{"formula": "BaOCl", "sg": "C2/m", "xc": "HSE06+D3", "average distance from the Ba site to its 7 nearest neighbors [Å]": 2.904}
{"formula": "BaAsPN₄", "sg": "Cc, #9", "xc": "r2SCAN", "average distance from the Ba site to its 7 nearest neighbors [Å]": 2.862}
{"formula": "BaZnF₅", "sg": "C2/c, #15", "xc": "PBEsol", "average distance from the Ba site to its 7 nearest neighbors [Å]": 2.575}